tetragonal Ti$_{2}$RuNi$_{2}$Si$_{5}$ (P4/mmm) | r2SCAN+rVV10 | DOS near E$_{F}$ (about ±0.4 eV) 0.451 states/eV per atom
cubic RbKNaAgF$_{6}$ (F$\bar{4}$3m) | SevenNet-0 (machine-learned potential) | average volume per atom 16.7 Å³/atom
monoclinic Ti$_{2}$P$_{2}$O$_{9}$ (P2$_{1}$/c) | DFT (LDA) (remark: doubtful) | electron band mass 4.57 m0
Pt3Ag5 (R-3m) | EAM (force field) | bulk elastic modulus 172 GPa